A Si atom (bonded to 3 H and N) of intact adsorbed SiH3(NiPr2) on a-HfO2 functionalized with OH at 6.7 groups/nm² (at a coverage of 0.84/nm²) was studied in HSE06 ΔSCF on r2SCAN+rVV10 geometries (remark: its lab check passed, but had no case like this; one small patch, and a learned potential made the glass), where its Si 2p3/2 BE (vs. E_vac of the adsorbate-free surface, one-point calibration to experiment) equals 105.72 eV.
An O atom (bonded to 1 In and 2 Ga at 1.88 to 2.06 Å) in amorphous In-Ga-O with In:Ga = 1:2 (no defects, quench #1) was studied in HSE06 on r2SCAN geometries (remark: such values missed their lab check; a learned potential made the glass), where its ¹⁷O quadrupole coupling C_Q (eQV_zz/h) equals 4.30 MHz.
Sn at a Σ = 13 (510)[001] symmetric tilt GB in body-centred cubic Mo (energetically preferred site, 0.76 nm² of boundary area per solute atom) was studied in r2SCAN meta-GGA, where its r_min(Sn–Mo) measured from the solute equals 2.98 Å, its net Bader charge of the Sn solute equals -0.19 e and its Sn solute Voronoi volume equals 20.1 Å3.
Within PBEsol + non-self-consistent spin-orbit coupling, a free-standing 1.18 nm thick (100) film of Pt (space group Fm-3m) (6 atomic layers, 300 K, current along [011]) (remark: not checked against measurements) is found to have a ballistic-limit G/W of 19.9 G₀/nm, a ballistic conductance per unit area of 1.31 ×10¹⁵ S/m², a (G_bal/A)/(G_bal/A)_bulk of 0.745 and a σ/σ_bulk (same constant τ) of 0.539.
the Σ3 (112) symmetric tilt grain boundary about the [1-10] axis in CsCl-type NiAl, with Mo substituting for Al (segregant areal density 4.98 nm^-2) was studied in PBEsol + Landauer transport (remark: the same calculation in r2SCAN missed its lab check on pure metals' clean boundaries; may not be converged), where its solute-induced increase in specific grain boundary resistance equals 1.05 fΩ m², its ASR (area-specific resistance) equals 1.33 fΩ m², its mean electron reflectance equals 58.3 % and its G/A (Landauer) equals 0.4375 ×10¹⁵ S/m².
the K + V system (two neutral atoms in free space) (lowest state found, a positive value means V is the positive end of the dipole) was studied in scalar-relativistic r2SCAN, where its permanent dipole moment (PDM) at R = 0.5 Å equals 2.45 D, its permanent dipole moment (PDM) at R = 0.6 Å equals 2.33 D, its permanent dipole moment (PDM) at R = 0.7 Å equals 2.15 D, its permanent dipole moment (PDM) at R = 0.8 Å equals 1.19 D, its permanent dipole moment (PDM) at R = 0.9 Å equals 1.18 D and its permanent dipole moment (PDM) at R = 1 Å equals 0.36 D.
Within r2SCAN+rVV10, the reaction 1/2 H2(g) → H(surface) on Si(110):H (one H atop each top-layer Si atom) at an added H coverage of 9.6 per nm² (in-plane supercell area: 1.25 nm2) (remark: this method missed its lab check on metals; a rebuilt layer, which a real surface needn't reach) is found to have an integral reaction energy at this coverage, averaged from zero coverage of 0.09 eV and a mean differential reaction energy over the coverage step from 6.4 per nm² to this coverage of 0.16 eV.
the H + Ir system (two neutral atoms in free space) (head-on approach along the lowest potential curve found, at the stated c.m. energy) was studied in scalar-relativistic LDA (remark: not checked against measurements; lacks spin-orbit coupling, which matters here), where its closest-approach distance at 1 eV equals 1.073 Å, its closest-approach distance at 3 eV equals 1.021 Å, its closest-approach distance at 10 eV equals 0.903 Å, its closest-approach distance at 30 eV equals 0.741 Å and its closest-approach distance at 100 eV equals 0.542 Å.
V_Mg-V_O in MgO (magnesium oxide) (charge -1, spin 1/2, about C4v symmetry, nucleus: O with 5 Mg at 1.99 to 2.06 Å, 4.81 Å from the atom with the most spin, mean of 4 alike) was studied in r2SCAN on HSE06 geometries (remark: in a test radical the isotropic part was over 25% off the all-electron value), where its Fermi contact hyperfine coupling a_iso of ¹⁷O equals -8.49 MHz and its axial component of the ¹⁷O hyperfine tensor, (A∥ − A_iso)/2 equals -1.93 MHz.
Within rev-vdW-DF2, an ordered monolayer of the sulfonic acid C4H10O3S (R-SO3H → RSO3* + H*, R = butyl, H* on a surface anion) on adsorbate-free monoclinic WO3(001) surface (grafting density 3.69 molecules/nm², 2 per simulation cell) (remark: this kind of calculation missed its lab check; protons moved, so the layer isn't quite the equation's product) is found to have a film thickness from the topmost atom of the uncoated substrate to the topmost atom of the monolayer, ignoring hydrogen of 4.8 Å.
Within r2SCAN meta-GGA, a free-standing 0.99 nm thick (110) film of CuAl2 (space group I4/mcm) (9 atomic layers, both faces Al-terminated and cut 1.35 Å above the next Al layer) (remark: this method missed its lab check on elements' work functions) is found to have a WF of 4.50 eV.
oxygen vacancy in amorphous In2O3 (180-atom model no. 6) was studied in HSE06 (relaxed in HSE06) + transition-state theory with r2SCAN prefactors (remark: a learned potential made the glass; not checked against measurements; the highest saddle's energy is only estimated; corrected for the glass's own relaxation), where its log10 diffusion coefficient (cm²/s) of the defect with charge +2 at T = 100 °C equals -15.7, its log10 diffusion coefficient (cm²/s) of the defect with charge +2 at T = 200 °C equals -12.6, its log10 diffusion coefficient (cm²/s) of the defect with charge +2 at T = 300 °C equals -10.7 and its log10 diffusion coefficient (cm²/s) of the defect with charge +2 at T = 400 °C equals -9.3.